First-principles data

Crystal, Space group, System, Functional, Remark, Result
Cu2Al2Se3S, C2, self-trapped hole, DFT (r2SCAN), no self-trapped carrier was found, polaron binding energy 0.00 eV
C6H4AgN5, "P-1, no. 2", "(122) surface, AgCN5H3-terminated, with C5H beneath", r2SCAN+rVV10, -, scalar surface stress ½ Tr f (positive if tensile) 0.1 N/m
Ru3W, "P-6m2, no. 187", single aluminum impurity atom, DFT (r2SCAN), it replaces Ru; with a chemical potential of -0.06 eV for the replaced atom, E_sol relative to the pure solute element -1.03 eV
FeBi3O6, "Cmc21, no. 36", "(100) surface, Bi-terminated, with O beneath, from the bulk band edges", r2SCAN+U, -, valence band maximum below the vacuum level 5.2 eV